Calculated properties

We ran transition-state theory on rev-vdW-DF2//r²SCAN+rVV10 (no better than guessing on published processes) on the initial uptake of Hf(NO3)4 with no inhibitor on clean (001) surface of C54-phase TiSi$_{2}$ compared with an amorphous SiO$_{2}$ surface bearing 4.1 OH/nm² (gas-phase precursor at a pressure of 10 Pa) (remark: this method missed its lab check on sticking probabilities; first steps on ideal surfaces, not a film's selectivity; one patch of a glass that a learned potential made; the slab has a lower form; this approach missed its lab check on selectivity; uptake on TiSi2(001) may be too high) and found that its log10 of the uptake rate on TiSi2(001) over that on SiO2 (150 °C) is 4.7, its log10 of the uptake rate on TiSi2(001) over that on SiO2 (250 °C) is 5.0 and its log10 of the uptake rate on TiSi2(001) over that on SiO2 (350 °C) is 5.2.